Si(111), with one H on each top Si atom, Cl atom (in Cl3Hf; bonded to Hf; one of 3 alike) of the adsorbed product of the step Si-H* + HfCl4 → Si-HfCl3* + HCl, coverage 0.87 per nm²
functional: r2SCAN+rVV10
remark: the product may have lower forms
bond length Cl-Hf: 2.30 Å
height above the adsorbate-free surface's top heavy atom: 3.4 Å